Calculated properties

We ran hybrid DFT (HSE06) on Ca$_{2}$H$_{2}$O$_{2}$ClBr (space group P3m1) and found that its heat of formation is -2.17 eV atom⁻¹.

We ran SCAN+rVV10 on YHI$_{2}$ (space group P6$_{3}$/mmc) (remark: doubtful: it includes the strain energy of another functional's geometry) and found that its heat of formation is -1.55 eV atom⁻¹.